DFT results

Crystal & Space group & Case & Theory & Ionization potential [eV] \\
\hline
orthorhombic diindium trisulfide & Pbam, #55 & 2D slab, 1L nanosheet & r2SCAN+D3(BJ) & 6.75 \\